Formula & Method & Remark & Result \\
\hline
amorphous SiO2-Al2O3-B2O3-TiO2 (molar ratio 67.9:16.7:6.8:8.6) & r²SCAN+rVV10 & a learned potential made the glass; the cells have voids & ion-clamped dielectric constant 2.42; static dielectric constant 5.16 \\
amorphous Ta2O5-TeO2 (molar ratio 58.7:41.3) & r²SCAN+rVV10 & a learned potential made the glass & average Born effective charge of O -2.46 e; average Born effective charge of Ta 6.36 e; average Born effective charge of Te 4.38 e \\
amorphous ZnO-doped In2O3 (13.1 mol% ZnO) & r²SCAN+rVV10 & a learned potential made the glass & ion-clamped dielectric constant 4.55; static dielectric constant 16.5 \\
amorphous SiO2-Al2O3 (molar ratio 79.5:20.5) & r²SCAN+rVV10 & a learned potential made the glass; this method failed its lab check; its conductivities tend to be low & AF thermal conductivity at 600 K 1.13 W/(m K) \\